Calculated properties

Sr2TiRuO6 (I4/m) was studied in PBEsol+DMFT, where its largest lasting moment of a d shell in the paramagnet equals 1.548 μB and its largest instantaneous moment of a d shell equals 1.986 μB.
Co2NiAl (P4/mmm) was studied in PBEsol+DMFT, where its largest lasting moment of a d shell in the paramagnet equals 0.837 μB, its largest instantaneous moment of a d shell equals 1.582 μB and its mass enhancement of the quasiparticles equals 2.286.
Within PBEsol+DMFT, VPt (P4/mmm) (+1.5% biaxial strain in the (100) plane) is found to have a largest lasting moment of a d shell in the paramagnet of 0.399 μB, a largest instantaneous moment of a d shell of 1.962 μB and a mass enhancement of the quasiparticles of 1.426.
Within PBEsol+DMFT, CrPt2 (Immm) (remark: not the ground state) is found to have a largest lasting moment of a d shell in the paramagnet of 1.480 μB, a largest instantaneous moment of a d shell of 2.578 μB and a mass enhancement of the quasiparticles of 2.280.
Pd3In (Pm-3m) ([110] axis strained uniaxially by +0.8%) was studied in PBEsol+DMFT, where its largest lasting moment of a d shell in the paramagnet equals 0.033 μB, its largest instantaneous moment of a d shell equals 0.676 μB and its mass enhancement of the quasiparticles equals 1.055.
Within PBEsol+DMFT, HfMoSn2S8 (C2/m) is found to have a largest lasting moment of a d shell in the paramagnet of 1.192 μB and a largest instantaneous moment of a d shell of 2.050 μB.
WMoPt2 (P4/mmm) was studied in PBEsol+DMFT, where its largest lasting moment of a d shell in the paramagnet equals 0.130 μB, its largest instantaneous moment of a d shell equals 1.770 μB and its mass enhancement of the quasiparticles equals 1.059.
Ni2CuIn (I4/mmm) was studied in PBEsol+DMFT, where its largest lasting moment of a d shell in the paramagnet equals 0.053 μB, its largest instantaneous moment of a d shell equals 0.962 μB and its mass enhancement of the quasiparticles equals 1.340.
VP2 (C2/m) ([001] axis strained uniaxially by +0.8%) was studied in PBEsol+DMFT, where its largest lasting moment of a d shell in the paramagnet equals 0.096 μB, its largest instantaneous moment of a d shell equals 1.790 μB and its mass enhancement of the quasiparticles equals 1.158.
Y3FeZn2 (P4/mmm) was studied in PBEsol+DMFT, where its largest lasting moment of a d shell in the paramagnet equals 1.047 μB, its largest instantaneous moment of a d shell equals 1.966 μB and its mass enhancement of the quasiparticles equals 1.500.
Within PBEsol+DMFT, La2RuLi3 (R-3m) is found to have a largest lasting moment of a d shell in the paramagnet of 0.000 μB, a largest instantaneous moment of a d shell of 1.507 μB and a mass enhancement of the quasiparticles of 1.032.
L12 CrPt3 (Pm-3m) was studied in PBEsol+DMFT, where its largest lasting moment of a d shell in the paramagnet equals 3.512 μB and its largest instantaneous moment of a d shell equals 3.758 μB.
Within PBEsol+DMFT, hexagonal CoS is found to have a largest lasting moment of a d shell in the paramagnet of 0.274 μB, a largest instantaneous moment of a d shell of 1.414 μB and a mass enhancement of the quasiparticles of 1.578.
Ta5Mo (Cmmm) was studied in PBEsol+DMFT, where its largest lasting moment of a d shell in the paramagnet equals 0.045 μB, its largest instantaneous moment of a d shell equals 1.720 μB and its mass enhancement of the quasiparticles equals 1.011.
Within PBEsol+DMFT, ScNbCo4 (F-43m) is found to have a largest lasting moment of a d shell in the paramagnet of 0.226 μB, a largest instantaneous moment of a d shell of 1.774 μB and a mass enhancement of the quasiparticles of 1.416.
CuO (P42/mmc) ([100] axis strained uniaxially by -1.6%) was studied in PBEsol+DMFT, where its largest lasting moment of a d shell in the paramagnet equals 0.836 μB and its largest instantaneous moment of a d shell equals 0.940 μB.